Crystal & Symmetry & Case & Theory & Remark & Isotropic ²⁹Si hyperfine coupling a [MHz] & Axial ²⁹Si hyperfine coupling b (A∥ = a + 2b) [MHz] \\
\hline
diamond cubic silicon & #227 & interstitial C atom adjacent to an interstitial C atom, charge -1, spin 1/2, about Cs symmetry, nucleus: Si with 2 C at 1.78 to 1.86 Å and 3 Si at 2.32 to 2.48 Å, 1.86 Å from the atom with the most spin, mean of 2 alike & r2SCAN on HSE06 geometries & the isotropic part lacks core polarization & 26.9 & -0.95 \\